First-principles data

With HSE06, we obtain for neutral antisite Pt on the In sublattice (next to 12 Pt) in In5Pt11 (P2/m) (32 atoms per supercell) a density of states N(E) averaged over approximately EF ± 0.4 eV of 0.458 states/eV per atom.
With PBEsol, we obtain for Au4Ga3Sb3 (P3m1) a density of states N(E) averaged over approximately EF ± 0.4 eV of 0.355 states/eV per atom.